{"compound": "La3Pd2ZnIn3", "space_group": "P-62m, no. 189", "method": "r2SCAN", "In-site Vzz [×10²¹ V/m²]": -6.91, "ηQ(In)": 0.58, "In quadrupolar coupling constant CQ (absolute value) [MHz]": 129, "highest NQR transition frequency for In [MHz]": 20.9}
{"compound": "CsNa2Sn2Cl7", "space_group": "Imm2", "method": "r²SCAN+rVV10", "Cs-site Vzz [×10²¹ V/m²]": -1.50, "ηQ(Cs)": 0.28, "Cs quadrupolar coupling constant CQ (absolute value) [MHz]": 0.124, "highest NQR transition frequency for Cs [MHz]": 0.026, "Na-site Vzz [×10²¹ V/m²]": 0.26, "ηQ(Na)": 0.66}
{"compound": "YTiSn", "space_group": "P4/nmm, no. 129", "method": "r2SCAN", "Sn-site Vzz [×10²¹ V/m²]": 1.65, "ηQ(Sn)": 0.00}
{"compound": "MnPt2Cu5", "space_group": "Pbam, no. 55", "method": "r2SCAN", "Mn-site Vzz [×10²¹ V/m²]": 4.64, "ηQ(Mn)": 0.07, "Mn quadrupolar coupling constant CQ (absolute value) [MHz]": 37.0, "highest NQR transition frequency for Mn [MHz]": 11.1}
{"compound": "La8Ir5Cu", "space_group": "I-4, no. 82", "method": "r2SCAN", "Cu-site Vzz [×10²¹ V/m²]": -5.55, "ηQ(Cu)": 0.00, "Cu quadrupolar coupling constant CQ (absolute value) [MHz]": 29.5, "highest NQR transition frequency for Cu [MHz]": 14.8}
{"compound": "CaSn2Sb2", "space_group": "R-3m, no. 166", "method": "r²SCAN+rVV10", "Ca-site Vzz [×10²¹ V/m²]": 0.30, "ηQ(Ca)": 0.00, "Ca quadrupolar coupling constant CQ (absolute value) [MHz]": 0.294, "highest NQR transition frequency for Ca [MHz]": 0.063, "Sn-site Vzz [×10²¹ V/m²]": -3.72, "ηQ(Sn)": 0.00}
{"compound": "C8H10N6O2", "space_group": "P2_1/c, no. 14", "method": "r²SCAN+rVV10", "O-site Vzz [×10²¹ V/m²]": -13.7, "ηQ(O)": 0.55, "O quadrupolar coupling constant CQ (absolute value) [MHz]": 8.48, "highest NQR transition frequency for O [MHz]": 2.42}
{"compound": "Ca4CrN4", "space_group": "P-1, no. 2", "method": "r2SCAN", "Cr-site Vzz [×10²¹ V/m²]": -2.80, "ηQ(Cr)": 0.95, "Cr quadrupolar coupling constant CQ (absolute value) [MHz]": 10.2, "highest NQR transition frequency for Cr [MHz]": 5.80}
{"compound": "As2TeSe2", "space_group": "C2/m", "method": "r²SCAN+rVV10", "Te-site Vzz [×10²¹ V/m²]": -46.6, "ηQ(Te)": 0.33}
{"compound": "ZrTaSn", "space_group": "I4/mmm, no. 139", "method": "r2SCAN", "Zr-site Vzz [×10²¹ V/m²]": -6.74, "ηQ(Zr)": 0.00, "Zr quadrupolar coupling constant CQ (absolute value) [MHz]": 28.7, "highest NQR transition frequency for Zr [MHz]": 8.61, "Ta-site Vzz [×10²¹ V/m²]": -13.2, "ηQ(Ta)": 0.07}
{"compound": "Na3VSe4", "space_group": "P-43m, no. 215", "method": "r²SCAN+rVV10", "Na-site Vzz [×10²¹ V/m²]": -0.99, "ηQ(Na)": 0.00, "Na quadrupolar coupling constant CQ (absolute value) [MHz]": 2.50, "highest NQR transition frequency for Na [MHz]": 1.25, "V-site Vzz [×10²¹ V/m²]": 0.00, "Se-site Vzz [×10²¹ V/m²]": 5.97}
{"compound": "NaTl2SbBr6", "space_group": "P2_1/c, no. 14", "method": "r²SCAN+rVV10", "Na-site Vzz [×10²¹ V/m²]": 0.23, "ηQ(Na)": 0.49, "Na quadrupolar coupling constant CQ (absolute value) [MHz]": 0.574, "highest NQR transition frequency for Na [MHz]": 0.298, "Tl-site Vzz [×10²¹ V/m²]": -3.93, "ηQ(Tl)": 0.20}